First-principles data

Q: What does r²SCAN give for a WGe2/Ga2AsSb(110) Schottky junction?
A: The interfacial energy σ is 1.14 J/m².